Simulation summary

compound & space group & theory & theoretical energy band gap [eV] \\
\hline
Ba2MgCl6 & Fm-3m & r2SCAN & 4.82 \\